crystal & symmetry & case & theory & result \\
\hline
Ca$_2$HfGeO$_6$ & P2$_1$/c & - & HSE06 & ε$_{inf}$ 3.80; lowest optical phonon frequency ω$_{opt}$(Γ) 104 cm-1; maximum phonon frequency ω$_{max}$ at Γ (with NAC) 815 cm-1 \\
CaIr$_2$Be$_2$ & C2/m & - & r2SCAN & average volume per atom 14.7 A^3/atom \\
MgZnAl$_2$GeTe$_3$ & Pmm2 & - & HSE06 & computed direct band gap 2.03 eV; volumetric mass density 4.29 g cm⁻³; energy relative to competing phases 19 meV/atom \\
MgPd$_4$ & P2$_1$3 & (1 0 0) surface plane & r2SCAN & surface energy γ 1.54 J/m² \\
B2CuIr2 & P-3m1, trigonal & - & r2SCAN & average volume per atom 11.2 A^3/atom \\
K$_2$ZrO$_2$(O$_2$) & C2/c & - & r2SCAN & net spin moment 0.00 μ_B/atom \\
cadmium metaborate & P6$_3$ & - & r2SCAN & computed band gap 4.18 eV \\
CsSr$_3$Nb$_4$O$_{13}$ & P4/mmm & - & r2SCAN & volumetric mass density 5.27 g cm⁻³; energy relative to competing phases -11 meV/atom; E$_{coh}$ 6.36 eV/atom; N(E$_F$) 0.09 per eV per atom \\